DFT (r2SCAN) gives FeBe3 (P6_3/mmc) a largest atomic magnetic moment of 1.92 μ_B, a magnetization of 0.61 T, a Fermi-level spin polarization magnitude of 39 % and an energy change from FM to the most stable non-FM ordering of 40 meV per magnetic atom. DFT (r2SCAN) predicts that ThMnAl2 (Cmcm) has a largest atomic magnetic moment of 3.78 μ_B, a magnetization of 0.00 T, a Fermi-level spin polarization magnitude of 0.0 % and an energy change from FM to the most stable non-FM ordering of -123 meV per magnetic atom. DFT (r2SCAN) predicts that NiMnS2 (P-3m1) has a largest atomic magnetic moment of 4.16 μ_B and a magnetization of 0.57 T. hybrid DFT (HSE06) gives LiFe(O2)2 (P42/n) a largest atomic magnetic moment of 3.69 μ_B, a magnetization of 0.00 T and an energy change from FM to the most stable non-FM ordering of -77 meV per magnetic atom. r²SCAN+rVV10 gives K2CuMnCl6 (Pbam) a largest atomic magnetic moment of 4.22 μ_B, a magnetization of 0.20 T, a Fermi-level spin polarization magnitude of 83 % and an energy change from FM to the most stable non-FM ordering of 11 meV per magnetic atom. r²SCAN+rVV10 predicts that Cs2La2CoS5 (R3m) has a largest atomic magnetic moment of 2.41 μ_B, a magnetization of 0.00 T and an energy change from FM to the most stable non-FM ordering of -58 meV per magnetic atom. DFT-PBE predicts that YSc3Rh (Pbcm) has a largest atomic magnetic moment of 0.11 μ_B, a magnetization of 0.07 T, a Fermi-level spin polarization magnitude of 2 % and an energy change from FM to the most stable non-FM ordering of 3 meV per magnetic atom. r²SCAN+U gives Sm4Fe3TiO12 (P-1) (remark: 4f moments left out) a largest atomic magnetic moment of 3.96 μ_B, a magnetization of 0.20 T and an energy change from FM to the most stable non-FM ordering of -129 meV per magnetic atom. DFT (r2SCAN) predicts that MnFe3B (Cmcm) has a largest atomic magnetic moment of 2.82 μ_B, a magnetization of 2.21 T, a Fermi-level spin polarization magnitude of 35 % and an energy change from FM to the most stable non-FM ordering of 6 meV per magnetic atom. r²SCAN+rVV10 predicts that Na3Ni10O20 (P-1) (remark: the magnetic order is undecided) has a largest atomic magnetic moment of 0.79 μ_B, a magnetization of 0.03 T and an energy change from FM to the most stable non-FM ordering of -2 meV per magnetic atom. DFT (r2SCAN) gives TiFe6Ga6 (P6/mmm) a largest atomic magnetic moment of 2.53 μ_B, a magnetization of 0.88 T, a Fermi-level spin polarization magnitude of 6 % and an energy change from FM to the most stable non-FM ordering of 5.2 meV per magnetic atom. DFT-PBE gives UTa5Si3 (Fmmm) a largest atomic magnetic moment of 1.53 μ_B, a magnetization of 0.14 T, a Fermi-level spin polarization magnitude of 7 % and an energy change from FM to the most stable non-FM ordering of 3 meV per magnetic atom. DFT-PBE gives Mn2O(PO4) (I4_1/amd) a largest atomic magnetic moment of 3.68 μ_B, a magnetization of 0.00 T, a Fermi-level spin polarization magnitude of 0.0 % and an energy change from FM to the most stable non-FM ordering of -69 meV per magnetic atom. r²SCAN+rVV10 gives NbVCl6 (P-31m) (remark: the magnetic order is undecided) a largest atomic magnetic moment of 2.19 μ_B, a magnetization of 0.00 T and an energy change from FM to the most stable non-FM ordering of -1 meV per magnetic atom. r²SCAN+U predicts that LiBe2CrO4 (P3m1) has a largest atomic magnetic moment of 2.33 μ_B, a magnetization of 0.00 T and an energy change from FM to the most stable non-FM ordering of -121.5 meV per magnetic atom. r²SCAN+U predicts that La2CrOI6 (P2_1/m) has a largest atomic magnetic moment of 3.77 μ_B, a magnetization of 0.00 T and an energy change from FM to the most stable non-FM ordering of -3 meV per magnetic atom.